DFT results

CsNaNpCl6 [P-31c]
functional: r2SCAN+U
5p orbital population per Cs atom (occupied states): 6.0
cesium 5p band centre (filled states only, valence band top at zero): -6.17 eV
6d orbital population per Np atom (occupied states): 2.1
5f orbital population per Np atom (occupied states): 3.8
neptunium 5f band centre (filled states only, valence band top at zero): -0.69 eV
3p orbital population per Cl atom (occupied states): 5.5

monoclinic Ca3SeO6 [No. 14]
functional: r2SCAN
average Bader volume of Ca: 11.5 Å³
average Bader volume of Se: 6.2 Å³
average Bader volume of O: 13.3 Å³